First-principles data

When tetragonal Zr2MoSi4As2 [I4/mmm, no. 139] is calculated with DFT (r2SCAN), the density is 5.78 g/cm³, the energy above competing phases is 173 meV/atom, the cohesive energy is 5.18 eV/atom and the states at Fermi level is 0.29 per eV per atom. We ran DFT (r2SCAN) on monoclinic ScAu2In [P2/m, no. 10] and found that its density is 11.60 g/cm³, its cohesive energy is 3.94 eV/atom and its states at Fermi level is 0.356 per eV per atom. When tetragonal CsNi10Sn2Te4 [P4/mmm, no. 123] is calculated with r2SCAN+rVV10, the density is 7.04 g/cm³, the energy above competing phases is 8 meV/atom, the cohesive energy is 4.23 eV/atom and the states at Fermi level is 0.52 per eV per atom. When Mg4NiO5 [Ama2] is calculated with r2SCAN+U, the density is 4.14 g/cm³ and the energy above competing phases is 81 meV/atom. We ran DFT (r2SCAN) on Cs2B6H6 [Fm-3m] and found that its density is 2.55 g/cm³, its energy above competing phases is 28 meV/atom and its cohesive energy is 4.12 eV/atom. When YAs [P63/mmc] is calculated with r2SCAN+rVV10, the density is 4.55 g/cm³, the energy above competing phases is 280 meV/atom, the cohesive energy is 5.25 eV/atom and the states at Fermi level is 0.02 per eV per atom. In experiments on YAs (Fm-3m), the cohesive energy is 1043 kJ/mol (heats of formation). In experiments on YAs (cubic, Fm-3m), the density is 5.59 g/cm³. When orthorhombic Al13O9 [Pmc2_1, no. 26] is calculated with r2SCAN+rVV10, the density is 3.05 g/cm³, the energy above competing phases is 105 meV/atom, the cohesive energy is 5.57 eV/atom and the states at Fermi level is 0.11 per eV per atom. When orthorhombic zinc diphosphide [Pna2_1, no. 33] is calculated with DFT (r2SCAN), the density is 3.58 g/cm³, the energy above competing phases is -120 meV/atom and the cohesive energy is 3.08 eV/atom. In experiments on ZnP2 (phase not stated), the density is 3.51 g/cm³.